Calculated properties

r²SCAN+U gives the (001) surface of MgCo2(PO4)2 (space group P21/c) (ending in half a plane of Mg over O, from the bulk band edges) an EA of 3.09 eV.
r2SCAN meta-GGA predicts that the (111) face of LaPd4Sr (space group F-43m) (outermost layer half a layer of Sr, subsurface 3 Pd) has a workfunction of 2.38 eV.
r2SCAN meta-GGA gives the (001) face of Ge2SiSn (space group I-42d) (outermost layer half a layer of Ge, subsurface SnSi) a surface energy of 1.07 J m-2.
r2SCAN meta-GGA gives the (110) face of Gd5Ir2 (space group C2/c) (outermost layer Gd, subsurface Ir) a surface energy of 1.12 J m-2.
r2SCAN meta-GGA predicts that the (-111) face of B2CuO16S4 (space group P-1) (outermost layer half a layer of O, subsurface 2 O, B, O, half a layer of O and O) has a mean in-plane tensile surface stress of 0.4 N/m.
r2SCAN meta-GGA gives the (111) face of Cu4HoIn (space group F-43m) (outermost layer In, subsurface Cu and, on the other side, outermost layer 3 Cu, subsurface Ho) a surface energy averaged over both terminations of 1.65 J m-2 and a mean surface stress (fxx + fyy)/2 (tension positive) of 1.2 N/m.
r2SCAN meta-GGA gives the (010) face of F4In2Mg (space group C2/c) (outermost layer 2 In, subsurface 2 F and MgF2) a mean in-plane tensile surface stress of 0.2 N/m.
HSE06 hybrid DFT predicts that Br4OPaTl (space group C2/m) has a computed energy band gap of an isolated layer of 3.38 eV.
DD-RSH-CAM gives antisite sulfur on the thallium sublattice in S3SiTl2 (space group P-1) (Wyckoff site 2i, x = 0.06, y = 0.11, z = 0.17) a transition level ε(+/-) measured from the VBM of 1.24 eV and a transition level ε(+/-) measured down from the CBM of 1.68 eV.
r²SCAN+rVV10 with HSE06 band edges gives In vacancy in ZnIn2Se2S2 (space group P1) (site 1a at 0.5 0.49 0.0) a transition level ε(2-/3-) measured from the VBM of 2.01 eV and a transition level ε(2-/3-) measured down from the CBM of 0.17 eV.
r2SCAN meta-GGA predicts that the (100) surface of VRhZn (space group P4/nmm) (ending in half a plane of VRhZn over VRhZn) has a mean in-plane tensile surface stress of 3.8 N/m.
DD-RSH-CAM predicts that interstitial H in Sc3InS6 (space group R3) has a transition level ε(+/-) measured from the VBM of 2.47 eV and a transition level ε(+/-) measured down from the CBM of 0.27 eV.